Calculated properties

* (101)-oriented alpha-cristobalite SiO$_2$ with 4.9 Q3 Si-OH surface sites per nm², band of the C-C stretch of CH3 bonded to C (mixed with the antisymmetric N-C stretch of CH2 bonded to C and N; the highest in wavenumber of 3 such; one mode per cell) at the reacting site after the step O-H* + SiMe3(NEt2) → O-SiMe2(NEt2)* + CH4, in-plane cell area of 1.6 nm²: r²SCAN+rVV10 (remark: not checked against measurements; the product may have lower forms) infrared intensity (per cell, field normal to the surface) 0.5 km/mol
* hydrogen-terminated Si(001) 2×1 surface, band of the Si-H stretch of SiH bonded to two Si and Sn (one mode per cell) at the reacting site after the step H* + H* → H2(g) (at neighbouring atoms of two dimers in one row (Si-H and Sn-H)), in-plane cell area of 2.4 nm²: rev-vdW-DF2 (remark: not checked against measurements; the product may have lower forms) infrared intensity (per cell, field normal to the surface) 16 km/mol